PBE0-D3(BJ)//ωB97X-D3(BJ) predicts that the protolytic elimination of CH4 from Pt(CH3)(NH2)(CO)2 + NH3 to form Pt(NH2)2(CO)2 in the gas phase (remark: the same calculation in ωB97M-V missed its lab check on transition metals' reaction enthalpies) has a ΔH of reaction at 298 K of 4.0 kJ/mol.

r2SCAN-D4//ωB97X-D3(BJ) gives the gas-phase ligand exchange Ti(N(CH3)2)3Cp + Si2H6 → TiH(N(CH3)2)2Cp + CH3N(CH3)SiH2SiH3 (remark: not checked against measurements) a ΔH of reaction at 298 K of 44.0 kJ/mol.

one-shot HSE06 on r2SCAN+rVV10 orbitals and geometries predicts that a free-standing (101) film of 5 cation layers cut from tetragonal (P42/nmc) Hf0.5Zr0.5O2 (indexed on a 3.6 × 3.6 × 5.2 Å cell, Hf and Zr in alternate planes, with 3 NH3 taken up on each face per 45 Å² cell) (remark: not checked against measurements; the bare film is only metastable; it may have no barrier to the lower form; sensitive to the arrangement of H; only metastable) has an IE shift vs. bare film (from bulk Ev, avg. of both faces) of -2.45 eV.

r²SCAN gives TiAl3 (titanium trialuminide) (I4/mmm, #139) (D0₂₂, (010)[100] shear, other stress components relaxed) a Cauchy shear stress at 1.4% shear strain of 1.96 GPa, a Cauchy shear stress at 3.5% shear strain of 4.87 GPa, a Cauchy shear stress at 7% shear strain of 9.49 GPa, a Cauchy shear stress at 10.5% shear strain of 13.7 GPa, a Cauchy shear stress at 14% shear strain of 17.1 GPa and a Cauchy shear stress at 17.5% shear strain of 19.6 GPa.

RPBE at r2SCAN's lattice predicts that the Cu–Al complex (Cu_i–Al_Si) in quartz (silicon(IV) oxide) (P3221, #154) (charge +1, C1 symmetry, local vibrational mode: the 2nd highest of 2, mostly of atoms other than the defect's Al, in a phonon gap) (remark: its lab check passed, but had no case like this; may lie within the host's longitudinal optical band) has a harmonic vibrational frequency of 868 cm^-1.

B2GP-PLYP-D3(BJ)//ωB97X-D3(BJ) predicts that the gas-phase dissociative ionization e⁻ + Ti(NMe2)3(OSiH3) → Ti(NMe2)3⁺ + SiH3O + 2 e⁻ (remark: not checked against measurements) has a thermodynamic energy threshold E_thr at 0 K of 10.97 eV.

r2SCAN+rVV10 gives O3 on (111)-oriented diamond with a single hydrogen atom bonded to every surface carbon (intact molecule, surface coverage 1.14 nm^-2) (remark: not checked against measurements; the gap nearly closes, so it's sensitive to the cell and method) an adsorption energy E_ads (negative = exothermic) of -0.63 eV.

r²SCAN predicts that an O atom (bonded to 3 In and 1 Ga; 2.79 Å from the defect) at an O vacancy with one H 4.1 Å away (charge -1; as H on metal; the missing O was bonded to 1 In and 2 Ga; the metals nearest to the vacant site are In at 1.6 Å, In at 1.6 Å, In at 2.9 Å, In at 3.2 Å and Ga at 3.5 Å) in a-InGaO (In:Ga = 2:1) (remark: such values missed their lab check; a learned potential made the glass; metals trap two of the electrons, and in HSE06 such forms are almost never as stable as charge +1) has an oxygen-17 quadrupolar coupling C_Q of 2.66 MHz and an asymmetry parameter of the nuclear quadrupole interaction of 0.75.

HSE06 on r2SCAN+rVV10 geometries gives Ca/Si co-substituted wurtzite Al0.75Sc0.25N with cation-site fractions of 2.08% Ca and 2.08% Si (0 GPa, one Al34Sc12SiCaN48 quasirandom supercell, spatially uniform +P to −P switching through P6_3/mmc) (remark: not checked against measurements) a polarization switching barrier of 129.8 meV per formula unit.

HSE06 ΔSCF on r2SCAN geometries gives Sc on Si's site in Si2N2O (Cmc21) (charge -1, atom: Si with 1 O at 1.59 Å and 3 N at 1.73 Å, 3.2 Å from the defect) (remark: such values missed their lab check; the frozen core may make Si's shifts 10 to 20% too large) a Si 2p binding energy shift with respect to the pristine bulk of -1.13 eV.

RPBE//rev-vdW-DF2 predicts that N2 on Ir(111) in the presence of preadsorbed EtCp (1.9 ligands/nm²) (supercell area of 1.61 nm²) (remark: the same calculation in rev-vdW-DF2 missed its lab check on clean surfaces; the clean surface's cell may differ in width) has a ΔE_ads relative to the clean surface (positive = weaker adsorption) of 0.40 eV.

r2SCAN-D4//ωB97X-D3(BJ) predicts that the gas-phase dissociative ionization e⁻ + ZrH(vinyl)3 → ZrH(vinyl)2 + C2H3⁺ + 2 e⁻ (remark: not checked against measurements) has a thermodynamic energy threshold E_thr at 0 K of 11.99 eV.